4H-SiC (space group P63mc), Cl on C's site next to Ti on Si's site, 4H polytype, charge +1, spin 1, on the quasi-cubic site of C and the quasi-cubic site of Si, about Cs symmetry, nucleus: Si with 3 C at 1.83 to 1.84 Å and 2 Si at 2.61 to 2.62 Å, 4.14 Å from the atom with the most spin by PBEsol on HSE06 geometries (remark: the ground state is unsure; the isotropic part lacks core polarization) => isotropic hyperfine interaction with the ²⁹Si nucleus -47.1 MHz, anisotropic ²⁹Si hyperfine constant b (A∥ = a + 2b) -22.1 MHz
diamond cubic Si (space group Fd-3m), Ge on Si's site next to Se on Si's site, charge +1, spin 1/2, about C3v symmetry, nucleus: Si with 4 Si at 2.35 to 2.36 Å, 9.96 Å from the atom with the most spin, mean of 3 alike by HSE06 (remark: probably depends on the cell's size; the isotropic part lacks core polarization) => isotropic hyperfine interaction with the ²⁹Si nucleus -12.6 MHz, anisotropic ²⁹Si hyperfine constant b (A∥ = a + 2b) -0.38 MHz